Calculated properties

Q: What does PBE0-D3(BJ)//ωB97X-D3(BJ) give for the gas-phase abstraction Nb((CH3)3CN)(N(CH3)2)3 + H → Nb(CH3C(CH2)(CH3)N)(N(CH3)2)3 + H2 (remark: the same calculation in ωB97M-V missed its lab check on activation energies)?
A: The 298 K activation enthalpy for the doublet channel measured from the separated-reactant asymptote is 28.1 kJ/mol.

Q: What does ωB97M-V//PBE0-D3(BJ) give for the gas-phase reaction BMe2(NiPr2) → BMe2(NHiPr) + propene (remark: not checked against measurements)?
A: The enthalpy of activation at 298 K (one step) is 336.9 kJ/mol, the Gibbs free energy of activation at 298 K and 1 bar (one step) is 332 kJ/mol, the Gibbs free energy of activation at 500 K and 1 bar (one step) is 328 kJ/mol and the Gibbs free energy of activation at 700 K and 1 bar (one step) is 325 kJ/mol.

Q: What does PBE0-D3(BJ) give for the gas-phase reaction Al(iPr-amd)(CH3)2 → Al(CH3)3 + CH3CH(CH3)NCNCH(CH3)CH3 (iPr-amd: N,N'-diisopropylacetamidinate) (remark: the same calculation in ωB97M-V missed its lab check on main-group barriers; the saddle lies below the separated products; a bond opens before this saddle, over an unknown barrier)?
A: The activation enthalpy at 298 K (one step) is 245.6 kJ/mol and the entropy change on activation at 298 K and 1 bar, one step is 5 J/(mol K).

Task: estimate the ωB97M-V//ωB97X-D3(BJ) result for the gas-phase reaction Si(CH3)3(NHSi(CH3)3) + HOSiH2OSiH2OH → Si(CH3)3(OSiH2OSiH2OH) + Si(CH3)3(NH2) (path: proton relay through the neighboring OH; second reactant: a molecular model of a pair of neighbouring silanols; surface modeled: silica) (remark: not checked against measurements; the direct proton transfer may be lower; part of the path wasn't followed, so the barrier may be higher).
Answer: enthalpy of activation at 298 K (singlet pathway, from separated reactants) 58.2 kJ/mol

Q: What does ωB97M-V//PBE0-D3(BJ) give for the gas-phase reaction ZnH(OMe) → Zn + MeOH (remark: not checked against measurements)?
A: The enthalpy of activation at 298 K (one step) is 266.0 kJ/mol, the Gibbs free energy of activation at 298 K and 1 bar (one step) is 262 kJ/mol, the Gibbs free energy of activation at 500 K and 1 bar (one step) is 259 kJ/mol and the Gibbs free energy of activation at 700 K and 1 bar (one step) is 257 kJ/mol.

Task: estimate the r2SCAN-D4//ωB97X-D3(BJ) result for the addition reaction WOF4 + HCl → W(OH)ClF4 in the gas phase (remark: not checked against measurements).
Answer: enthalpy of activation at 298 K (singlet pathway, from separated reactants) 58.3 kJ/mol

Q: What does PBE0-D3(BJ)//ωB97X-D3(BJ) give for the exchange reaction Si(CH3)4(g) + BH3(g) → SiH(CH3)3(g) + BH2CH3(g) (remark: not checked against measurements)?
A: The enthalpy of activation at 298 K (singlet pathway, from separated reactants) is 34.2 kJ/mol.

Q: What does r2SCAN-D4//PBE0-D3(BJ) give for the gas-phase reaction Te(NEtMe)2 → Te(NHMe)(NEtMe) + C2H4 (remark: not checked against measurements)?
A: The enthalpy of activation at 298 K (one step) is 234.9 kJ/mol.

Task: estimate the ωB97M(2)//PBE0-D3(BJ) result for the gas-phase reaction SiH2Me2 + HF → SiH2MeF + CH4 (remark: not checked against measurements; the barrier from the reactants' complex may be much higher).
Answer: one-step activation enthalpy at 298 K relative to the separated reactants 148.1 kJ/mol

Q: What does r2SCAN-D4//ωB97X-D3(BJ) give for the gas-phase oxidative addition of NH3 to MoI4 to form MoH(NH2)I4 (remark: the same calculation in ωB97M-V missed its lab check on activation energies)?
A: The enthalpy of activation at 298 K (singlet pathway, from separated reactants) is 144.0 kJ/mol.

Task: estimate the PBE0-D3(BJ) result for the gas-phase reaction SnCl3(O2CH) → SnHCl3 + CO2 (remark: not checked against measurements).
Answer: enthalpy of activation at 298 K (one step) 160.1 kJ/mol and single-step entropy of the transition state relative to the reactants at 298 K and 1 bar 0 J/(mol K)

Q: What does ωB97M-V//ωB97X-D3(BJ) give for the exchange reaction TiF4(g) + Zn(C2H5)2(g) → Ti(C2H5)F3(g) + Zn(C2H5)F(g) (remark: not checked against measurements; the saddle lies below the separated products)?
A: The enthalpy of activation at 298 K (singlet pathway, from separated reactants) is 15.7 kJ/mol.

Q: What does PBE0-D3(BJ) give for the gas-phase reaction B(NHMe)3 → BH(NHMe)2 + HN=CH2 (remark: not checked against measurements)?
A: The enthalpy of activation at 298 K (one step) is 316.8 kJ/mol and the single-step entropy of the transition state relative to the reactants at 298 K and 1 bar is -15 J/(mol K).

Q: What does PW6B95-D3(BJ)//ωB97X-D3(BJ) give for the gas-phase reaction Hf(CH3)2Cp2 + Si(NH2)4 → Hf(NHSi(NH2)3)(CH3)Cp2 + CH4 (second reactant: a molecular model of an amino group; surface modeled: silicon nitride) (remark: not checked against measurements)?
A: The enthalpy of activation at 298 K (singlet pathway, from separated reactants) is 53.5 kJ/mol.

Q: What does PW6B95-D3(BJ)//ωB97X-D3(BJ) give for the gas-phase abstraction Ru(cymene)(tmm) + H → Ru(cyclo[C(C(CH3)2)CHCHC(CH3)CHCH])(tmm) + H2 (cymene: p-cymene, tmm: trimethylenemethane) (remark: the same calculation in ωB97M-V missed its lab check on activation energies)?
A: The 298 K activation enthalpy for the doublet channel measured from the separated-reactant asymptote is 5.3 kJ/mol.

Q: What does ωB97M-V//PBE0-D3(BJ) give for the gas-phase reaction S(OMe)2 → SH(OMe) + HCHO (remark: not checked against measurements; spin-contaminated)?
A: The enthalpy of activation at 298 K (one step) is 345.7 kJ/mol, the Gibbs free energy of activation at 298 K and 1 bar (one step) is 345 kJ/mol, the Gibbs free energy of activation at 500 K and 1 bar (one step) is 345 kJ/mol and the Gibbs free energy of activation at 700 K and 1 bar (one step) is 346 kJ/mol.

Task: estimate the RPBE//ωB97M-V result for the gas-phase reaction Si3H8 → Si2H6 + SiH2 (remark: the same calculation in ωB97M-V missed its lab check on main-group barriers; the saddle lies below the separated products).
Answer: activation enthalpy at 298 K (one step) 158.1 kJ/mol

Q: What does ωB97M(2)//PBE0-D3(BJ) give for the gas-phase reaction SiCl3N(CH3)2 → CH3NCH2 + SiHCl3 (remark: the same calculation in ωB97M-V missed its lab check on main-group barriers)?
A: The activation enthalpy at 298 K (one step) is 323.7 kJ/mol.

Task: estimate the ωB97M(2)//PBE0-D3(BJ) result for the gas-phase reaction Sb(NEt2)3 + H2O → Sb(NEt2)2(OH) + HNEt2 (remark: not checked against measurements; the barrier from the reactants' complex may be much higher).
Answer: one-step activation enthalpy at 298 K relative to the separated reactants 20.5 kJ/mol

Q: What does ωB97M(2)//PBE0-D3(BJ) give for the gas-phase reaction SiH2Me2 + HF → SiHMe2F + H2 (remark: not checked against measurements; the barrier from the reactants' complex may be much higher)?
A: The one-step activation enthalpy at 298 K relative to the separated reactants is 119.8 kJ/mol.

Q: What does PBE0-D3(BJ)//ωB97X-D3(BJ) give for the gas-phase oxidative addition IrCl(CO)3 + HCl → IrHCl2(CO)3 (remark: the same calculation in ωB97M-V missed its lab check on activation energies)?
A: The enthalpy of activation at 298 K (singlet pathway, from separated reactants) is 74.8 kJ/mol.

Task: estimate the CCSD(T)//PBE0-D3(BJ) result for the gas-phase reaction Te(NMe2)2 → TeH(NMe2) + MeN=CH2 (remark: not checked against measurements).
Answer: enthalpy of activation at 298 K (one step) 186.4 kJ/mol

Q: What does r2SCAN-D4//PBE0-D3(BJ) give for the gas-phase reaction Be(OMe)2 → BeH(OMe) + HCHO (remark: not checked against measurements; the saddle lies below the separated products)?
A: The enthalpy of activation at 298 K (one step) is 215.2 kJ/mol.

Q: What does CCSD(T)//PBE0-D3(BJ) give for the gas-phase reaction Hf(NMe2)3(NEtMe) → HfH(NMe2)3 + MeN=CHMe (remark: not checked against measurements; the saddle lies below the separated products)?
A: The enthalpy of activation at 298 K (one step) is 163.3 kJ/mol.

Q: What does PBE0-D3(BJ) give for the gas-phase reaction VOCl3 + H2O → VOCl2(OH) + HCl (remark: not checked against measurements; the barrier from the reactants' complex may be much higher)?
A: The one-step activation enthalpy at 298 K relative to the separated reactants is 53.0 kJ/mol and the ΔS^‡ of the elementary step at 298 K and 1 bar, vs. separated reactants is -141 J/(mol K).

Q: What does ωB97M(2)//PBE0-D3(BJ) give for the gas-phase reaction Ir(MeCp)(chd) → IrH(chd) + cyclo[C(CH2)CHCHCHCH] (chd: 1,3-cyclohexadiene) (remark: the same calculation in ωB97M-V missed its lab check on main-group barriers; the saddle lies below the separated products; a bond opens before this saddle, over an unknown barrier)?
A: The activation enthalpy at 298 K (one step) is 215.6 kJ/mol.

Task: estimate the ωB97M-V//ωB97X-D3(BJ) result for the silyl-transfer reaction TaF5 + Si2H6 → Ta(SiH3)F4 + SiH3F in the gas phase (remark: not checked against measurements).
Answer: enthalpy of activation at 298 K (singlet pathway, from separated reactants) 101.5 kJ/mol

Task: estimate the PBE0-D3(BJ) result for the gas-phase reaction Sc(OtBu)3 → Sc(OH)(OtBu)2 + Me2C=CH2 (remark: not checked against measurements).
Answer: enthalpy of activation at 298 K (one step) 259.6 kJ/mol and single-step entropy of the transition state relative to the reactants at 298 K and 1 bar -15 J/(mol K)

Q: What does ωB97M(2)//PBE0-D3(BJ) give for the gas-phase reaction SiMe3(NiPr2) → SiMe3(NHiPr) + propene (remark: not checked against measurements)?
A: The enthalpy of activation at 298 K (one step) is 281.1 kJ/mol.

Task: estimate the ωB97M-V//PBE0-D3(BJ) result for the gas-phase reaction SiPh(OMe)3 + NH3 → SiPh(NH2)(OMe)2 + MeOH (remark: not checked against measurements; the barrier from the reactants' complex may be much higher).
Answer: one-step activation enthalpy at 298 K relative to the separated reactants 118.8 kJ/mol, one-step free-energy barrier at T = 298 K and p = 1 bar, measured from the isolated reactants 171 kJ/mol, one-step free-energy barrier at T = 500 K and p = 1 bar, measured from the isolated reactants 206 kJ/mol and one-step free-energy barrier at T = 700 K and p = 1 bar, measured from the isolated reactants 239 kJ/mol

Task: estimate the PBE0-D3(BJ) result for the gas-phase reaction Mo(OEt)5 → MoH(OEt)4 + MeCHO (remark: not checked against measurements).
Answer: enthalpy of activation at 298 K (one step) 176.9 kJ/mol and single-step entropy of the transition state relative to the reactants at 298 K and 1 bar -4 J/(mol K)

Q: What does RPBE//PBE0-D3(BJ) give for the gas-phase reaction Al(N(CH3)2)2(iPr-amd) → AlH(N(CH3)2)(iPr-amd) + CH3NCH2 (iPr-amd: N,N'-diisopropylacetamidinate) (remark: the same calculation in ωB97M-V missed its lab check on main-group barriers)?
A: The activation enthalpy at 298 K (one step) is 203.0 kJ/mol.